{"formula": "baddeleyite-type hafnium oxide", "case": "Al_Hf–N_O pair, in its lowest form at each charge", "xc": "HSE06", "remark": "the pair may not be bound; its two charges lie on unlike sites or axes; not checked against measurements", "transition level above the valence band top at a hydrostatic volume change of -1.5% (+2/-2) [eV]": 2.428, "transition level above the valence band top at a hydrostatic volume change of +1.5% (+2/-2) [eV]": 2.425, "transition level above the valence band top at -2% biaxial strain in the (001) plane (+2/-2) [eV]": 2.388, "transition level above the valence band top at +2% biaxial strain in the (001) plane (+2/-2) [eV]": 2.479, "transition level above the valence band top at -1% strain under uniaxial stress along [100] (+2/-2) [eV]": 2.433, "transition level above the valence band top at +1% strain under uniaxial stress along [100] (+2/-2) [eV]": 2.409}